| compound | system | theory | remark | B 1s binding energy (referenced to the vacuum level of the adsorbate-free surface, calibrated to one measured line) [eV] |
|---|---|---|---|---|
| α-cristobalite SiO2(101) with 4.9 single silanols per nm² | B atom (in a molecule with no bond to the surface; bonded to 3 O) of intact adsorbed B(OEt)3, coverage 0.61 per nm² | PBEsol ΔSCF on r²SCAN+rVV10 geometries | its lab check passed, but had no case like this | 198.54 |